Simulation summary

Formula  Space group  Theory  Result
Th2RuPt3Si4  P-4m2, no. 115  r²SCAN  unscreened plasma energy of free electrons 3.41 eV; least unscreened plasma energy over polarisations 2.24 eV; lowest plasmon 17.74 eV; sunlight absorbed by an opaque piece 50 %; daylight through a 10 nm film 22 %; width of hyperbolic range 0.00 eV
TiVGa2  P4/mmm, no. 123  r²SCAN  unscreened plasma energy of free electrons 3.70 eV; least unscreened plasma energy over polarisations 3.44 eV; lowest plasmon 15.89 eV; sunlight absorbed by an opaque piece 47 %; daylight through a 10 nm film 25 %; width of hyperbolic range 0.00 eV
Cu7Au3Ga4  C2/m, no. 12  r²SCAN  unscreened plasma energy of free electrons 6.83 eV; least unscreened plasma energy over polarisations 6.40 eV; lowest plasmon 13.91 eV; plasmonic quality −ε1/ε2 at 633 nm 0.72; sunlight absorbed by an opaque piece 27 %; daylight through a 10 nm film 30 %
ι-Ce7O12  -  r2SCAN+U  unscreened plasma energy of free electrons 0.23 eV; lowest plasmon 0.28 eV; interband onset 3.40 eV; width of clear window above plasmon 3.11 eV; sunlight absorbed by an opaque piece 85 %; daylight through a 10 nm film 94 %
La4Y3In4  Immm, no. 71  r²SCAN  unscreened plasma energy of free electrons 2.72 eV; least unscreened plasma energy over polarisations 1.44 eV; lowest plasmon 11.55 eV; plasmonic quality −ε1/ε2 at 633 nm 0.16; sunlight absorbed by an opaque piece 41 %; daylight through a 10 nm film 26 %
Sc3Mg3Zn2  R3m  r²SCAN  unscreened plasma energy of free electrons 3.00 eV; least unscreened plasma energy over polarisations 2.79 eV; lowest plasmon 12.63 eV; plasmonic quality −ε1/ε2 at 633 nm 0.12; sunlight absorbed by an opaque piece 42 %; daylight through a 10 nm film 27 %
La4SbS3  Pmmm, no. 47  r2SCAN+rVV10  unscreened plasma energy of free electrons 4.20 eV; least unscreened plasma energy over polarisations 3.29 eV; lowest plasmon 11.35 eV; sunlight absorbed by an opaque piece 54 %; daylight through a 10 nm film 67 %; width of hyperbolic range 0.00 eV
Ti3Ir2Ga  P4/mmm  r²SCAN  unscreened plasma energy of free electrons 3.55 eV; least unscreened plasma energy over polarisations 2.23 eV; lowest plasmon 13.60 eV; sunlight absorbed by an opaque piece 45 %; daylight through a 10 nm film 13 %; width of hyperbolic range 0.00 eV
Ba6Au3N2  I4/mmm  r²SCAN  unscreened plasma energy of free electrons 2.19 eV; least unscreened plasma energy over polarisations 1.70 eV; lowest plasmon 7.21 eV; sunlight absorbed by an opaque piece 60 %; daylight through a 10 nm film 59 %; width of hyperbolic range 0.00 eV
Ba3Y3ScTe8  R-3m  r2SCAN+rVV10  unscreened plasma energy of free electrons 2.69 eV; least unscreened plasma energy over polarisations 2.53 eV; lowest plasmon 1.09 eV; width of clear window above plasmon 1.25 eV; sunlight absorbed by an opaque piece 73 %; daylight through a 10 nm film 78 %
La2MgIr2  C2/c  r²SCAN  unscreened plasma energy of free electrons 2.28 eV; least unscreened plasma energy over polarisations 1.90 eV; lowest plasmon 11.43 eV; sunlight absorbed by an opaque piece 47 %; daylight through a 10 nm film 25 %; width of hyperbolic range 0.00 eV
Ca2CuSn  P4/mmm  r²SCAN  unscreened plasma energy of free electrons 5.44 eV; least unscreened plasma energy over polarisations 3.18 eV; lowest plasmon 11.68 eV; plasmonic quality −ε1/ε2 at 633 nm 0.35; sunlight absorbed by an opaque piece 34 %; daylight through a 10 nm film 35 %
WFe2Ni2  C2/m  r²SCAN  unscreened plasma energy of free electrons 3.19 eV; least unscreened plasma energy over polarisations 2.72 eV; lowest plasmon 14.95 eV; sunlight absorbed by an opaque piece 38 %; daylight through a 10 nm film 15 %; width of hyperbolic range 0.00 eV
MgNi4Cu  F-43m, no. 216  r²SCAN  unscreened plasma energy of free electrons 4.51 eV; lowest plasmon 11.22 eV; plasmonic quality −ε1/ε2 at 633 nm 0.58; sunlight absorbed by an opaque piece 32 %; daylight through a 10 nm film 28 %; mean interband ε2 from 800 to 2500 nm 51
NdNiGa  Pnma, no. 62  r²SCAN  unscreened plasma energy of free electrons 2.82 eV; lowest plasmon 13.81 eV; sunlight absorbed by an opaque piece 45 %; daylight through a 10 nm film 22 %; width of hyperbolic range 0.00 eV; mean interband ε2 from 800 to 2500 nm 32